gaseous BCl3(OH2), name: aquatrichloroboron
functional: binary-encounter-Bethe (BEB) theory on Hartree-Fock orbitals with an ωB97M-V threshold
remark: not checked against measurements
electron-impact ionization rate coefficient (Maxwellian electrons, kT = 2 eV): 2.2e-16 m³/s
electron-impact ionization rate coefficient (Maxwellian electrons, kT = 3 eV): 2.1e-15 m³/s
electron-impact ionization rate coefficient (Maxwellian electrons, kT = 5 eV): 1.6e-14 m³/s
electron-impact ionization rate coefficient (Maxwellian electrons, kT = 10 eV): 8.8e-14 m³/s

InGaZnO4 in P2/m, Ag on Ga's site, with its cations ordered, in its lowest form at each charge
functional: DD-r²SCAN
remark: not checked against measurements
relaxation volume (charge +1, Fermi level at the valence band top): 9.4 Å³
relaxation volume (charge +1, Fermi level at the conduction band bottom): 13.1 Å³

NH₃ adsorbed on Si(100)-(2×1) with one NH₂ and one H per dimer, all NH₂ on the same side of the row, molecular adsorbate, areal density 0.85 nm⁻²
functional: RPBE-D3//r²SCAN+rVV10
remark: not checked against measurements
adsorption energy (negative if bound): -0.39 eV

t-ZrO₂ (space group P42/nmc) with 6.25% Si on cation sites and 3.12% uncompensated V_O per O site, cell and ions relaxed to zero stress, single Zr₃₀Si₂O₆₂ SQS cell
functional: r2SCAN
remark: not checked against measurements
mean optical permittivity: 5.35

Ru(0001) surface with a 1/4 ML p(2×2) oxygen adlayer in hcp hollow sites, surface Ru atom (bonded to H and 9 Ru, and to C of the adsorbate; 1.0 Å below the adsorbate-free surface's top heavy atom) beside the adsorbed product of the step Ru(dmbd)(CO)3 → C9H9O3Ru* + H* (Ru(dmbd)(CO)3 dissociates at a C-H bond of one of the diene's methyls; dmbd = 2,3-dimethylbutadiene), adsorption density 0.99 nm⁻²
functional: PBEsol ΔSCF on r²SCAN+rVV10 geometries
remark: its lab check passed, but had no case like this; the product may have lower forms
core-level Ru 3d5/2 binding energy (from the Fermi level, calibrated to one measured line): 279.65 eV
core-level Ru 3d5/2 binding-energy shift (relative to the substrate's own line): -0.34 eV

clean copper (111) surface, tetrakis(tert-butoxo)hafnium adsorbed on a full inhibitor layer of aniline (bound by aniline → C6H6N* + ½ H2; 5.4 per nm²), less one molecule per cell,, 1.48 nm² supercell
functional: transition-state theory on r²SCAN+rVV10
remark: not checked against measurements; with estimated vibrations
log10 of the rate constant of molecular desorption in s⁻¹ (150 °C): 12.2

OZn in P6₃mc, hexagonal, hexagonal wurtzite, shear plane (112̄0), shear direction [0001], cell otherwise free to deform
functional: r2SCAN
remark: past the first instability in r2SCAN
volume change (at 28% shear strain): -3.8 %
volume change (at 29.4% shear strain): -4.3 %
volume change (at 31.5% shear strain): -5.2 %
volume change (at 35% shear strain): -9.9 %

AlN, B atom occupying an Al lattice site next to an O atom occupying a N lattice site (B_Al–O_N), charge +1, Cs symmetry, local vibrational mode: the highest of 2
functional: PBEsol at r²SCAN's lattice
harmonic wavenumber: 971 cm-1

amorphous Si₃N₄, surface groups: 4.3 NH₂/nm² + 4.3 NH/nm², reaction NH2* + pyrrole → NC4H4* + NH3, surface cell area 1.16 nm², p = 10 Pa
functional: transition-state theory on rev-vdW-DF2//r²SCAN+rVV10
remark: this method missed its lab check on sticking probabilities; its edge-sharing tetrahedra may be unusually reactive; one patch of a glass that a learned potential made; the slab has a lower form; with estimated vibrations
Arrhenius activation energy of the reaction from the adsorbed state (250 °C): 1.59 eV
log10 of the rate constant of the reaction from the adsorbed state in s⁻¹ (250 °C): -3.8
log10 of the reverse rate constant in s⁻¹ (250 °C): -0.3
log10 of the reaction probability per collision (250 °C): -14.0

free-standing (100) slab of monoclinic (P21/c) ZrO₂ with 6 cation layers, double-sided HCl adsorption, 2 per side per 28 Å² cell
functional: one-shot HSE06 on r²SCAN+rVV10 orbitals and geometries
remark: not checked against measurements
surface energy (mean of both faces, relative to the crystal and free HCl at 0 K): -0.10 J/m2
energy relative to the bulk monoclinic (P21/c) phase and free HCl at 0 K: -30.3 meV per cation
energy change from the bare film (per HCl taken up, negative if favorable): -1.496 eV

gas-phase electron-impact dissociative ionization e + TaOI → TaI⁺ + O + 2e
functional: B2GP-PLYP-D3(BJ)//ωB97X-D3(BJ)
remark: not checked against measurements; a ground state's spin is unsure
thermochemical threshold energy at 0 K: 15.37 eV

4H-CSi in P6₃mc, hexagonal, Cr atom occupying a Si lattice site (Cr_Si), 4H polytype, charge 0, spin 1, on the quasi-cubic site of Si, about C3v symmetry, nucleus: Cr with 4 C at 1.94 to 1.97 Å, part of the defect and with the most spin
functional: HSE06
remark: transition-metal guests' couplings missed their lab check; the orbital term is left out, and may be large
isotropic ⁵³Cr hyperfine coupling a: 16.4 MHz
axial ⁵³Cr hyperfine coupling b (A∥ = a + 2b): -1.25 MHz

Al
functional: RPBE + Boltzmann transport with electron-phonon scattering
phonon-limited resistivity at 295 K: 2.55 μΩ cm
electron mean free path at 295 K, as ρλ over the phonon-limited resistivity: 20.0 nm

adsorbate-free Rh(111), surface Rh atom (bonded to 9 Rh, and to Nb of the adsorbate; 0.1 Å above the adsorbate-free surface's top heavy atom) beside reacted NbCl5 (split into Cl4Nb (on Rh) and Cl (on Rh)), adsorption density 1.01 nm⁻²
functional: r²SCAN on r²SCAN+rVV10 geometries
remark: other products may be lower
Bader charge of Rh (ground state): -0.26 e
Bader charge of Rh (with the core hole, counting its charge): -0.33 e

Pd at the Σ3 (111)[1-10] symmetric tilt grain boundary in bcc Mo, substituting on the most open Mo site, one solute atom per 0.69 nm²
functional: r2SCAN
remark: this method missed its lab check
segregation energy from a substitutional site in bulk Mo (negative if bound): -1.33 eV

polar orthorhombic (Pca21) HfO2 with Y on 6.25% of the cation sites and compensating vacancies on 1.56% of the O sites, (111) film at -2% biaxial strain, one quasi-random Hf30Y2O63 cell, single domain, axis 1 the long one and 3 along the polarization as counted from fluorite
functional: r²SCAN+rVV10
remark: not checked against measurements
elastic constant C11: 431 GPa
elastic constant C22: 413 GPa
elastic constant C33: 403 GPa
elastic constant C23: 142 GPa
elastic constant C13: 144 GPa
elastic constant C12: 182 GPa